DFT results

BaAg2In5 [Immm] / DFT (r2SCAN) / D_calc 7.41 g/cc / formation energy with respect to competing phases 30 meV atom⁻¹ / atomisation energy per atom 2.78 eV/atom / electronic density of states at the Fermi level N(EF) 0.33 per eV per atom
Ti4O5(101)/BaSb2O6(10-11) junction / r2SCAN+rVV10 / shortest interatomic distance across the interface 1.89 angstrom / interfacial dipole energy -0.821 eV
Fe3Al2Si4(001)/Ca4Sb2O(001) junction / r2SCAN+rVV10 / shortest interatomic distance across the interface 2.64 angstrom / interfacial dipole energy 1.04 eV
PbS(100)/InAs(100) junction / r2SCAN+rVV10 / work of separation (WoS) 0.705 J/m2 / shortest interatomic distance across the interface 2.75 angstrom / interfacial dipole energy -0.486 eV
Fm-3m Cu(100) on P-421m BaTe3(001) / r2SCAN+rVV10 / shortest interatomic distance across the interface 2.50 angstrom / interfacial dipole energy -0.515 eV
two-layer NbFeTe4 / r2SCAN+rVV10 (remark: this method failed a lab check: work of separation) / reversible work of separation per unit interface area 0.369 J/m2
TlCl(100) on a SrTiO3(100) substrate / r2SCAN+rVV10 with HSE06 band edges / VBM of the film relative to the substrate 1.02 eV / CBM of the film relative to the substrate -0.0473 eV
KLuS2(10-14) on a PbSe(110) substrate, fit 2 / r2SCAN+rVV10 with HSE06 band edges / VBM of the film relative to the substrate -1.27 eV / CBM of the film relative to the substrate 1.70 eV
R-3m LiRhO2(0001) on I41/a CaZnF4(101) / r2SCAN+rVV10 / work of separation (WoS) 1.53 J/m2 / shortest interatomic distance across the interface 1.85 angstrom / interfacial dipole energy -0.128 eV
Pd(110)/Sr2Ta2O7(010) junction / r2SCAN+rVV10 / shortest interatomic distance across the interface 2.20 angstrom / interfacial dipole energy 0.819 eV
YB2(11-20)/ZnSnP2(110) contact / r2SCAN+rVV10 with HSE06 band edges (remark: this method failed a lab check: a barrier's change between two metals on one substrate) / barrier height ΦBn 0.728 eV / barrier height ΦBp 0.989 eV
TiN(100)/Dy2O3(110) junction / r2SCAN+rVV10 (remark: this method failed a lab check: work of separation) / work of separation (WoS) 1.23 J/m2